Simulation summary

According to DFT-HSE06, Ag substituting for Si in β-SiC (3C polytype, charge -2, spin 1/2, about C3v symmetry, nucleus: Ag with 4 C at 2.15 to 2.16 Å, part of the defect, 2.16 Å from the atom with the most spin) has a spin-up minus spin-down electron count in the atom's Voronoi cell of 0.189 electrons, a s-orbital spin population in the atom's PAW sphere of -0.003 electrons, a p-projected spin magnetization within the atom's PAW sphere of 0.024 electrons, a d-projected spin magnetization within the atom's PAW sphere of 0.119 electrons and a f-electron spin density integrated over the atomic PAW sphere of 0.001 electrons.

At the r2SCAN on r2SCAN+rVV10 geometries level, a surface Si atom (bonded to 3 O, and to O of the adsorbate; 0.1 Å below the adsorbate-free surface's top heavy atom) beside reacted O2 (turned into HO2 (with H from the slab, on Si)) on α-cristobalite SiO2(101) (Si-H density 4.9 nm⁻²) (coverage 0.61 × 10¹⁴ cm⁻²) (remark: other products may be lower) shows a Bader effective charge of silicon in the ground state of 3.22 e and a Bader charge on Si in the core-hole state, including the charge of the hole of 3.48 e.

According to B3LYP-D4/C-PCM, the aqueous cleavage of the Si-O bond of Si(CH3)(OH)2-OSi(OH)3 (a cluster model of a low-k organosilicate) by H3PO4 with H3O⁺ (3 further explicit waters, etchant at 1 mol/L, its parts already together, associative path) (remark: this method missed its lab check) has a rise in G at 25 °C evaluated between the same two points as the ωB97M-V barrier of 63.5 kJ mol⁻¹.

At the RPA+rSE@PBEsol//r2SCAN+rVV10 level, RuCp2 adsorbed on bare β-Si3N4(0001) (molecular adsorbate, areal density 0.67 nm⁻²) (remark: not checked against measurements; partly dissociated, with a bond stretched by over 18%; the surface is metastable, as it has a lower form) shows an E_ads (negative for stable adsorption) of -3.29 eV.